Simulation summary

With r²SCAN, we obtain for LaRu2Ga3 (space group No. 191) a magnetic moment of 0.00 μB/atom.
With HSEsol, we obtain for NaBeP (space group No. 129) a formation energy of -0.53 eV/atom.
Calculations on NbW3B4 (space group No. 123) with r²SCAN yield a formation energy of -0.28 eV/atom.
Calculations on Ag2HgO2 (space group Ibam) with HSE yield a formation energy of -0.07 eV/atom.